DFT results

Sn6Se4S in C2; r2SCAN; density 5.922 g/cm³; mean distance to the nearest neighbour 2.790 Å; lattice constant a 7.012 Å; lattice constant b 13.19 Å; lattice constant c 6.996 Å; β of the conventional cell 113.2 °
ferropseudobrookite (FeTi2O5), (001) slab, 5.0 Å slab; r2SCAN; calculated band gap 0.71 eV
WMoC2 in Imm2, (100) surface, 7.2 Å film; HSE06 (remark: doubtful); density of states within about 0.2 eV of the Fermi level 0.266 states/eV per atom
Mg3La3Au2In in P-62m, hexagonal; HISS; calculated band gap 0.00 eV
ordered Sr0.8Ca0.2S in I4/mmm, tetragonal, (100) slab, 6.3 Å slab; PBEsol; surface energy 0.96 J/m2
InTaO4 in Cmmm, orthorhombic; OFR2 (remark: doubtful: it includes the strain energy of another functional's geometry); formation energy -2.42 eV/atom
Pb2CdSnTe4 in P4mm, tetragonal, (110) slab, 9.5 Å slab; HSE06; electron affinity 3.87 eV
BeZnSe2 in Pmn21, orthorhombic, (010) slab, 7.6 Å slab; LDA; calculated smallest direct gap 2.433 eV
Ti5Co4Cu in P4/mmm, tetragonal, (110) slab, 8.3 Å slab; LDA; density of states within about 0.2 eV of the Fermi level 1.103 states/eV per atom; largest spin moment on one atom 0.010 μB
ordered Sr0.8Ca0.2O in I4/m, tetragonal; r²SCAN+D3(BJ); volume 16.3 Å³/atom
BaPt4In in F-43m, cubic, He(i)⁰ center, calculated in a cell of 24 atoms; HSE06; density of states within about 0.4 eV of the Fermi level 0.275 states/eV per atom
PdNi3GeSi3 in R3, rhombohedral, V(Ni)⁰ center, calculated in a cell of 32 atoms; r2SCAN (remark: doubtful: the average over energy may be far from the value at the Fermi level itself, and can even change the other way); density of states within about 0.4 eV of the Fermi level 0.366 states/eV per atom
Pu2SbP in P4/mmm; PET-OMat-S (machine-learned potential); volume 26.8 Å³/atom
Sn5Ge4Si3 in Cm, monoclinic; r2SCAN; lattice constant a 15.76 Å; lattice constant b 4.210 Å; lattice constant c 10.13 Å
V2Se3 in Cm; r²SCAN+rVV10; calculated gap between filled and empty levels 0.183 eV
Zr2Nb2CN3 in R3m, rhombohedral, (11-20) slab, 6.4 Å slab; PBEsol; surface energy 2.88 J/m2
ordered Na0.5Li0.5O in Cmcm, orthorhombic; r2SCAN (remark: doubtful); hole mass (harmonic mean over directions) 1.893 m_e
rhombohedral BaBiO3, Li(Bi) center (site 1 of 2), 1 in every 6 substituted; r2SCAN; substitution energy -0.10 eV
Al2O3 in P21/c, monoclinic, (010) slab, 12.0 Å slab; HSE12s; calculated smallest direct gap 5.372 eV [experiment: bulk Al2O3 (α, R-3c): band gap = 8.8 eV (300 K)]
BaCo2P2O8 in R-3, rhombohedral, V(Co)⁰ center, calculated in a cell of 52 atoms; HSE12s (remark: doubtful: the cells may differ in a second way, such as a distortion that only some of them made, so their differences needn't come from the stated change); calculated widest gap near the Fermi level 2.289 eV
V3SiC in Cmcm, orthorhombic, (110) slab, 11.5 Å slab; HSE06; density of states within about 0.2 eV of the Fermi level 0.453 states/eV per atom
CoCuAl3 in R3m, rhombohedral, V(Al)⁰ center (next to 3 Co), calculated in a cell of 35 atoms; HSE06; density of states within about 0.4 eV of the Fermi level 0.311 states/eV per atom; spin polarisation near the Fermi level -6.02 %; net spin moment of the cell 12.99 μB; largest spin moment on one atom 1.894 μB
Ba6Pd2Zn, (11-20)-oriented slab, film thickness ~8 Å, plane indexed on the ordered lattice; vdW-DF3-opt2; work function 2.49 eV
RbPt2Se3 in R-3m, rhombohedral, Br(Se) center, 1 in every 12 substituted; optB86b-vdW (remark: doubtful: it includes the strain energy of another functional's geometry); substitution energy 0.45 eV
ordered Zr0.5Ti0.5Se2 in P2/m, monoclinic, Ga(Ti) center, 1 in every 4 substituted; r²SCAN+rVV10; lattice constant a 6.046 Å; lattice constant b 3.694 Å; lattice constant c 6.384 Å; mean distance from the doped site to its 6 nearest neighbours 2.619 Å; change in volume per atom -0.296 %
HfZrSnSe6 in R3, rhombohedral; r²SCAN+D3(BJ); calculated smallest direct gap 0.895 eV
Sr2AuAl7 in P4mm, neutral Sr interstitial, 40-atom cell, from the pure elements; OFR2 (remark: doubtful: it includes the strain energy of another functional's geometry); formation energy 3.32 eV
CuInS2 in R3m, rhombohedral, (11-20) slab, 3.9 Å slab; LDA; calculated band gap 1.47 eV [experiment: bulk CuInS2 (chalcopyrite, I-42d): band gap = 1.55 eV (direct)]
ilmenite-type ZnGeO3 in R-3, rhombohedral, Co(Zn) center, 25% Co doping; TASK; calculated gap between filled and empty levels 1.452 eV
Ti3MoN2 in C2/m, monoclinic, (100) slab, 12.7 Å slab; HISS; density of states within about 0.2 eV of the Fermi level 0.301 states/eV per atom
Y2CrMoCSi2 in Cm, monoclinic, W(Cr) center, 1 in every 4 substituted; PBEsol; density of states within about 0.4 eV of the Fermi level 0.391 states/eV per atom
La2Fe2P2N in C2/m, monoclinic; PET-OMat-S (machine-learned potential); shear modulus (Hill average) 64.60 GPa; Young's modulus (Hill average) 163.2 GPa; Poisson's ratio (Hill average) 0.263; longitudinal speed of sound in a polycrystal 5.509 km/s; transverse speed of sound in a polycrystal 3.124 km/s; elastic Debye temperature 404.7 K